Simulation summary

- Sr2HgAsSb [Cmc21]: GGA-PBEsol (remark: without LO-TO splitting) highest phonon wavenumber at q = 0 (without LO–TO splitting) 165 cm^-1
- Nb₃AsTe₃ [P6₃/m, no. 176], substitutional germanium on the arsenic site (Ge_As), 1 in 6: r²SCAN a-axis lattice constant 10.50 Å, c-axis lattice parameter 3.584 Å, ⟨d_NN⟩ (dopant site, 6-fold coordination) 2.675 Å, change in cell volume per atom 0.146 %